DFT results

Compound  Symmetry  Method  Result
BiNiIn2O6  R3  r2SCAN+U  average frequency weighted by the Bi partial VDOS 125 cm-1; average frequency weighted by the Ni partial VDOS 200 cm-1; average frequency weighted by the In partial VDOS 165 cm-1; average frequency weighted by the O partial VDOS 378 cm-1
BaAg2GeSe2S2  C2  r2SCAN+rVV10  average frequency weighted by the Ag partial VDOS 72 cm-1; average frequency weighted by the Ba partial VDOS 80 cm-1; average frequency weighted by the Ge partial VDOS 207 cm-1; average frequency weighted by the Se partial VDOS 140 cm-1; average frequency weighted by the S partial VDOS 230 cm-1
In2RhS4  Imma  r²SCAN  average frequency weighted by the In partial VDOS 112 cm-1; average frequency weighted by the Rh partial VDOS 169 cm-1; average frequency weighted by the S partial VDOS 252 cm-1
KNd2NbO6  C2/m  r²SCAN  average frequency weighted by the K partial VDOS 151 cm-1; average frequency weighted by the Nd partial VDOS 141 cm-1; average frequency weighted by the Nb partial VDOS 274 cm-1; average frequency weighted by the O partial VDOS 407 cm-1